Calculated properties

* ilmenite-type ZnSiO₃, -2.25% uniaxial deformation along [1-100]: HSE06+BSE refractive index at 589 nm including excitonic effects 1.923 [measured: unstrained ZnSiO3 (amorphous): refractive index = 1.65 (at 589 nm)]
* orthorhombic Ba₂GeO₄ (Ama2, No. 40), same cell size and shape as Sr₂GeO₄: HSE06+BSE refractive index at 589 nm including excitonic effects 1.980 [measured: unstrained Ba2GeO4 (orthorhombic, Pnma): refractive index = 1.83 (at 589 nm, least principal value)]